DFT results

## clean W(110) surface, reaction Mo(PhEt)2 → C16H19Mo* + H* (by C-H scission; Mo(PhEt)2 = bis(ethylbenzene)molybdenum) at a full inhibitor layer of pyridine (bound by pyridine → C5H4N* + ½ H2; 4.7 per nm²), less one molecule per cell,, 1.48 nm² supercell
optB88-vdW//r2SCAN+rVV10 results
remark: not checked against measurements; a spectator ligand has slipped on or left its metal; a structure isn't fully relaxed; other bonds change too; the inhibitors move aside, over an unknown barrier
transition-state energy relative to the separated reactants: 0.08 eV
change in transition-state energy on inhibition, inhibited minus uninhibited, most favourable site on each surface: 2.96 eV
reaction energy from the separated reactants to the adsorbed products: -0.74 eV

## HCl adsorbate on a bare β-Ga$_2$O$_3$(010) slab, coverage 0.73 per nm², reacted: split into Cl (on Ga) and H (on O), 1 Cl-H bond opened
HSE06-D3//r2SCAN+rVV10 results
remark: not checked against measurements; the surface is metastable, as it has a lower form; other products may be lower
adsorption energy of the reacted state relative to the gas-phase molecule (negative if exothermic): -3.03 eV

## hydroxylated monoclinic HfO2(-111), with 2.3 terminal OH and 2.3 bridging OH per nm², N atom (bonded to 2 C, and to Hf of the surface) of intact adsorbed imidazole, coverage 0.76 per nm²
PBEsol ΔSCF on r2SCAN+rVV10 geometries results
remark: its lab check passed, but had no case like this
N 1s XPS binding energy referred to the vacuum level of the surface before adsorption and calibrated to a single measured peak: 405.13 eV

## Mo(NH)F$_2$(ad) → MoNF$_2$(ad) + H(ad) on β-Mo$_2$N(001) (Mo/N-terminated)
harmonic transition-state theory on RPBE//rev-vdW-DF2 results
remark: the barrier may be too low, as DFT didn't follow the whole path
lg(k$_{fwd}$/s⁻¹) at 200 °C: 0.7
lg(k$_{fwd}$/s⁻¹) at 300 °C: 2.8
lg(k$_{fwd}$/s⁻¹) at 400 °C: 4.3
log10 of the reverse rate constant in s⁻¹ at 300 °C, per site at unit coverages: 3.9

## (Y, Cl)-codoped TiO$_2$ in the α-PbO$_2$ structure (1 Y_Ti + 1 Cl_O in 8 f.u.), most stable configuration found, fully relaxed cell
DFT-PBEsol results
remark: the same calculation in r2SCAN+rVV10 missed its lab check; the α-PbO2-type cell is partly reconstructed; functionals give different forms of the α-PbO2-type cell; these methods wrongly put other TiO2 phases below rutile; the α-PbO2-type cell's phonons weren't tested
E − E$_{rutile}$: 21.6 meV per formula unit

## isolated Be⁰–Ir⁰ atom pair, lowest state identified, atoms colliding head-on, vs. initial relative kinetic energy
scalar-relativistic Hartree-Fock results
remark: not checked against measurements; lacks spin-orbit coupling, which matters here
classical turning point at 3 eV: 1.483 angstrom
classical turning point at 10 eV: 1.277 angstrom
classical turning point at 30 eV: 1.046 angstrom
classical turning point at 100 eV: 0.795 angstrom

## a-Al$_2$O$_3$ with an OH site density of 7.2 sites/nm², reaction Mo(MeCp)(CO)2(NO) → Mo(MeCp)(CO)(NO)* + CO (Mo(MeCp)(CO)2(NO) = dicarbonyl(methylcyclopentadienyl)(nitrosyl)molybdenum) at a full inhibitor layer of aniline (bound by aniline + OH* → C6H6N* + H2O; 4.5 per nm²), less one molecule per cell,, in-plane cell area 1.11 nm², pressure of the gas 10 Pa
transition-state theory on r2SCAN+rVV10 results
remark: not checked against measurements; a higher saddle may lie on the way; from a constrained structure, not a true saddle; one patch of a glass that a learned potential made; the constraint may raise the top; the slab has a lower form; the true top may be higher; with estimated vibrations
log10 A (s⁻¹), reaction from the adsorbed state, 250 °C: 11.3
log k (base 10, k in s⁻¹) for the surface reaction from the adsorbed state at 250 °C: -22.5

## amorphous phase of In-Ga-Zn-O with 2:2:1 cation stoichiometry, O atom (bonded to 1 In and 2 Ga at 1.83 to 2.32 Å), quenched structure 1, no defects
HSE06 on r2SCAN geometries results
remark: such values missed their lab check; a learned potential made the glass
NQCC C_Q for ¹⁷O: 5.18 MHz

## RuAl(110) surface carrying 9.0 F atoms per nm² on its terrace, etch step *AlF2 + *F → AlF3(g) (the Al is an adatom, and takes F from the terrace), 1.00 nm² surface cell
r2SCAN+rVV10 results
remark: not checked against measurements; other bonds change too; r2SCAN+rVV10's magnetism here may be an artefact
barrier height measured from the initial state of the reaction path: 0.68 eV
E$_{TS}$ − E$_{products}$(ads): 0.51 eV
max_(i<j) (E$_j$ − E$_i$) along the reaction path, including desorption: 2.11 eV

## gas-phase reaction Ti(CH2Ph)Cl3 → TiCl3 + CH2Ph
a collision-limit estimate on r2SCAN-D4//PBE0-D3(BJ) results
remark: not checked against measurements
log10 k$_∞$ (s⁻¹), upper bound, 200 °C: -1.2
log10 k$_∞$ (s⁻¹), upper bound, 300 °C: 2.4
log10 k$_∞$ (s⁻¹), upper bound, 400 °C: 4.9

## N in place of one Si atom 0.6 Å below the Si-terminated hexagonal MoSi2(10-11) surface, N moves off-site on relaxation
rev-vdW-DF2 results
remark: metastable, as a structure with a displaced host atom lies over 1 eV lower
height of N relative to the top atomic plane of the clean surface: -0.33 angstrom
N off-centering distance: 1.48 angstrom
shortest d(N–Mo): 1.81 angstrom
partial charge on N from Bader analysis: -0.93 e
maximum atomic displacement d$_{max}$ in the host: 1.04 angstrom

## CoAl-on-CoAl(110) thermal ALD (Al/Co-terminated starting surface, CoH(PF$_3$)$_4$ pulse, then Al(CH$_3$)$_3$ pulse, then H$_2$ pulse), doses: 10 Pa for 2 s then 100 Pa for 10 s then 100 Pa for 10 s, with 5 s purges
a mean-field microkinetic model on optB88-vdW//rev-vdW-DF2 (worse than guessing on published processes) results
remark: this model missed its lab check; growth from the precursor alone may be false; no growth of CoAl, with solid C favoured; that may be false, as this functional puts deposition too far uphill; not yet steady
net GPC (Al, 300 °C): 0.56 atoms/nm²
net GPC (Co, 300 °C): 0.00 atoms/nm²
net GPC (Al, 400 °C): 1.1 atoms/nm²
net GPC (Co, 400 °C): 0.10 atoms/nm²